r2SCAN+rVV10 predicts that Cs2SrCaI6 (Fm-3m) has an EFG tensor eigenvalue V$_{zz}$ for Cs of 0.00 ×10²¹ V/m², an EFG tensor eigenvalue V$_{zz}$ for Sr of 0.00 ×10²¹ V/m², an EFG tensor eigenvalue V$_{zz}$ for Ca of 0.00 ×10²¹ V/m², an EFG tensor eigenvalue V$_{zz}$ for I of 9.89 ×10²¹ V/m², an I quadrupolar asymmetry parameter η$_{Q}$ of 0.00 and a size of the I NMR quadrupolar coupling C$_{Q}$ of 165 MHz.